DFT results

rhombohedral Pt2Au3 (R-3m) by SG4 → density of states within about 0.2 eV of the Fermi level 0.467 states/eV per atom
orthorhombic HfNbTi2O8(100) surface (Cmmm), 9.9-Å-thick slab by r2SCAN → mean distance to the nearest neighbour 1.938 Å, distance between the film's outermost nuclei 9.108 Å, shortest distance between two atoms 1.821 Å
monoclinic ZnInGeAs3(010) surface (Cm), 8.2-Å-thick slab by r2SCAN+D3(BJ)-ATM → surface energy 0.70 J/m2
In2NP (Cm), neutral In vacancy (site 5 of 6), 36-atom cell, from the pure elements by PBEsol (remark: doubtful) → formation energy 4.79 eV
monoclinic Al2Te2BrI (Cm), arsenic-on-tellurium substitution (site 1 of 2), 1/12 substitution by HSE06+D3(BJ) (remark: doubtful: it includes the strain energy of another functional's geometry) → substitution energy 1.92 eV
tetragonal ZrPt7Ge2(100) surface (I4/mmm), 4.0-Å-thick slab by HSE06 → calculated band gap 0.00 eV
monoclinic Y5Fe2(100) surface (C2/c), 7.7-Å-thick slab by r2SCAN → work function 2.59 eV
monoclinic Rb2Ag2ZrSe2Te2 (C2), potassium-on-rubidium substitution, 1/8 substitution by r2SCAN → lattice constant a 6.397 Å, lattice constant b 14.48 Å, lattice constant c 6.389 Å, mean distance from the doped site to its 18 nearest neighbours 4.104 Å, change in volume per atom -0.417 %